{"compound": "tetragonal Mg₃AuZn₂", "space_group": "P4/mmm, No. 123", "system": "Zn-site Cd, site fraction 1/8", "method": "optPBE-vdW", "density of states N(E) averaged over approximately EF ± 0.4 eV [states/eV per atom]": 0.312}